Computed values

Formula & Space group & System & Method & 50% thermal conductivity accumulation frequency [1/cm] & 90% thermal conductivity accumulation frequency [1/cm] \\
\hline
ScGaO3 & P6_3cm & evaluated at temperature T = 300 K & DFT (r2SCAN) & 77 & 193 \\
CrUSe3 & Pnma & evaluated at temperature T = 600 K & DFT (r2SCAN) & 33 & 125 \\
InAlAs2 & R3m & evaluated at temperature T = 600 K & r2SCAN+rVV10 & 51 & 117 \\
sodium hexachloromolybdate(III) & P-31c & evaluated at temperature T = 300 K & r2SCAN+U+rVV10 & 30 & 116 \\
Ba4GeI4 & C2/m & evaluated at temperature T = 300 K & r2SCAN+rVV10 & 21 & 76 \\
LiCaBi & Pnma & evaluated at temperature T = 300 K & r2SCAN+rVV10 & 38 & 71 \\
MnGa2TeO8 & Cmmm & evaluated at temperature T = 300 K & r2SCAN+U & 100 & 247 \\
Sm2US5 & Pnma & evaluated at temperature T = 300 K & DFT (r2SCAN) & 39 & 99 \\
Rb3BAs2 & C2/c & at 300 K & r2SCAN+rVV10 & 27 & 70 \\
Ca3GeO & Pnma & at 300 K & DFT (r2SCAN) & 94 & 299 \\
Sn2Te5 & C2/m & evaluated at temperature T = 300 K & r2SCAN+rVV10 & 29 & 80 \\
strontium nitride fluoride & Fd-3m & evaluated at temperature T = 300 K & DFT (r2SCAN) & 41 & 181 \\
C5A3 (pentacalcium trialuminate) & - & evaluated at temperature T = 600 K & DFT (r2SCAN) & 64 & 377 \\
SrCa2V2O8 & R-3 & at 300 K & DFT (r2SCAN) & 78 & 388 \\
Cs2P2Se6 & Immm & at 300 K & r2SCAN+rVV10 & 25 & 145 \\
NbOI2 & C2 & at 300 K & r2SCAN+rVV10 & 58 & 236 \\
Ba2P2TeO9 & P-1 & at 300 K & DFT (r2SCAN) & 37 & 118 \\
SrZnO2 & Pnma & at 600 K & DFT (r2SCAN) & 68 & 207 \\
CuCdAlS3 & Cm & at 600 K & DFT (r2SCAN) & 32 & 131 \\
InIrSe3 & C2/m & evaluated at temperature T = 600 K & DFT (r2SCAN) & 33 & 83 \\
CsGdCdSe3 & Cmcm & evaluated at temperature T = 300 K & r2SCAN+rVV10 & 38 & 105 \\
Y2Ge2O7 & P43212 & at 600 K & DFT (r2SCAN) & 61 & 131 \\
Nd4MnOSe6 & P6_3mc & evaluated at temperature T = 300 K & DFT (r2SCAN) & 38 & 142 \\
BiScS3 & P2_1/m & evaluated at temperature T = 600 K & r2SCAN+rVV10 & 34 & 165 \\